First-principles data

According to optB88-vdW//rev-vdW-DF2, the reaction AlH3(N(CH3)3)* → AlH2(N(CH3)3)* + H* on Al-terminated Al3Ti(110) precovered with 10.0 Cl per nm² (1.4 nm² cell) (remark: the same calculation in rev-vdW-DF2 missed its lab check on clean surfaces' barriers; the surface itself rearranges; an adsorbed state may be short-lived; it may split as it lands; the layer has a lower arrangement that the search missed; the layer rearranges into a higher form than its reference, and a lower one may exist; may include a further rebuilding of the surface; no saddle, and the path may rise further) has an activation energy along the proposed path, from the adsorbed reactant of 0.75 eV.